Simulation summary

With Boltzmann equation in r2SCAN, we obtain for AcVO$_4$ (P2$_1$/c, #14) (temperature: 600) an average lattice thermal conductivity at 600 K (r2SCAN) of 1.45 W m⁻¹ K⁻¹, a κ$_{lat}$ along the lowest-conductivity axis (T = 600 K, BTE, r²SCAN) of 1.31 W m⁻¹ K⁻¹, a ratio of largest to smallest principal lattice thermal conductivity at 600 K from the phonon Boltzmann equation at the r²SCAN level of 1.27, a r2SCAN Boltzmann-equation mean phonon linewidth relative to frequency at 600 K of 5.50 % and an off-diagonal fraction κ$_{OD}$/κ$_L$ at 600 K (BTE, r2SCAN) of 30.00 %.
Calculations on SiO$_2$ (I$\bar{4}$2d, #122) (temperature: 600) with Boltzmann equation in r2SCAN yield an average lattice thermal conductivity at 600 K (r2SCAN) of 4.9 W m⁻¹ K⁻¹, a κ$_{lat}$ along the lowest-conductivity axis (T = 600 K, BTE, r²SCAN) of 4.84 W m⁻¹ K⁻¹, a ratio of largest to smallest principal lattice thermal conductivity at 600 K from the phonon Boltzmann equation at the r²SCAN level of 1.01, a r2SCAN Boltzmann-equation mean phonon linewidth relative to frequency at 600 K of 5.90 % and an off-diagonal fraction κ$_{OD}$/κ$_L$ at 600 K (BTE, r2SCAN) of 16.00 %.